Calculated properties

formula, space group, case, theory, remark, result, measured
EuB6, "Pm-3m, No. 221", "neutral Eu vacancy, supercell size: 28 atoms", r2SCAN+D4, doubtful, density of states within about 0.4 eV of the Fermi energy 0.276 states/eV per atom; near-EF spin polarization 72.43 %, -
Na6PbO5, I4mm, "(100) surface, 7.8 Å film", DFT (PBE), -, electron affinity χ 3.54 eV, -
Ag, -, "Zn on a lattice site, 1 out of 27", PET-OMat-S (machine-learned potential), -, substitution energy -0.20 eV, -
Li4SeS, "P4/mmm, No. 123", -, DFT (PBEsol), doubtful: it includes the strain energy of another functional's geometry, ΔH_mix relative to Li2S (Fm-3m) and Li2Se (Fm-3m) 6.435 meV/atom, -
HfZrO4, Pban, "neutral Hf vacancy, 24-atom cell", WC, -, total magnetic moment per cell 4 μ_B; maximum local spin moment 0.695 μ_B, -
Ti2TaAl5, P4/mmm, "W substituting for Ta, 1 in 4", DFT (PBE), doubtful: it includes the strain energy of another functional's geometry, substitution energy 0.60 eV, -
Eu3Ni4In4, "I-43m, No. 217", "Zn on the Ni site, x_Zn = 25%", DFT (PBEsol), doubtful, density of states within about 0.4 eV of the Fermi energy 1.449 states/eV per atom; near-EF spin polarization 60.54 %, -
ZnTe, F-43m, "(110) surface, 10.9 Å film", r2SCAN+D4, -, surface energy 0.42 J m-2, "surface energy = 0.56 J/m² ((110) face, fracture energy, fracture experiments)"
WCrS2Se2, "P3m1, No. 156", "N on the S site (next to 3 Cr), 1 out of 8", DFT-LDA, doubtful, total magnetic moment per cell 0.120 μ_B; maximum local spin moment 0.048 μ_B, -
WMo2S4Se2, "P3m1, No. 156", "neutral Se vacancy (next to 3 Mo), supercell size: 36 atoms", rev-vdW-DF2, -, average displacement of first-nearest-neighbor atoms away from the defect site -0.056 Å; maximum host-atom displacement 0.059 Å, -
Mo3S4SeTe, "Cm, No. 8", "freestanding sheet, thickness of 3 layers", HSEsol, doubtful, VBM depth below vacuum 4.62 eV, -
fluorite-type CoSi2, -, -, DFT (PBE), -, density of states within about 0.2 eV of the Fermi energy 0.340 states/eV per atom; average band velocity magnitude at EF 7.488 10⁵ m/s, -
InGa5As6, "Pm, No. 6", "Sn on the As site (site 3 of 6), x_Sn = 8.33%", HSEsol, doubtful, total magnetic moment per cell 0.253 μ_B; maximum local spin moment 0.030 μ_B, -
ferroelectric LiNbO3, -, "Cl on the O site, 1 out of 24", r2SCAN meta-GGA, -, unit cell dimension a 5.188 Å; c-axis length 14.07 Å; ⟨d⟩ from the doped site to its 4 NNs 2.412 Å; volumetric strain based on volume per atom 3.973 %, -
Ni3Al4, "C2/m, No. 12", -, DFT (PBEsol), -, density of states within about 0.2 eV of the Fermi energy 0.507 states/eV per atom, -
Ti, -, "slab model of the (10-10) surface, approximately 10 Å thick, with Al on the outermost Ti sites", RPBE, -, workfunction 4.35 eV, -
InGaAl2N4, P-42m, "Zn substituting for Al, 6.25% Zn", DFT (PBE), "doubtful: the moment doesn't fit the electron count, so bands are partly filled on this k-mesh", total magnetic moment per cell 0.754 μ_B; maximum local spin moment 0.073 μ_B, -
Bi4Se3S3, "P2/m, No. 10", -, PBE+D3(BJ), -, harmonic mean of the directional hole effective masses 0.202 mₑ; polycrystalline shear modulus in the Voigt-Reuss-Hill approximation 23.25 GPa; VRH Young's modulus 57.64 GPa; ω_max(Γ) of the simulation cell 238.0 cm-1; ΔH_mix relative to Bi2Se3 (R-3m) and Bi2S3 (R-3m) 6.882 meV/atom, -
Cu3TaTeSe3, "R3m, No. 160", -, DFT (PBEsol), -, bulk modulus 39 GPa, -
CoSO, "P3m1, No. 156", "freestanding sheet, thickness of 2 layers", DFT (PBEsol), -, density of states within about 0.2 eV of the Fermi energy 1.147 states/eV per atom, -
Bi2Sb2Se3Te3, -, freestanding sheet, WC, doubtful, electron affinity χ 4.80 eV, -
InAlTe3, "R-3, No. 148", "Pb on the Al site, 1 out of 6", PBE+D3, doubtful: it includes the strain energy of another functional's geometry, substitution energy 1.15 eV, -
Co5Pd2, "R-3m, No. 166", "Ni on the Co site (site 1 of 3), x_Ni = 5%", DFT (PBE), -, unit cell dimension a 2.613 Å; c-axis length 44.00 Å; ⟨d⟩ from the doped site to its 12 NNs 2.545 Å; volumetric strain based on volume per atom -0.017 %, -
A15 Nb3Al, Pm-3n, -, r2SCAN meta-GGA, -, unit cell dimension a 5.179 Å, a = 5.184 Å (Cr3Si type)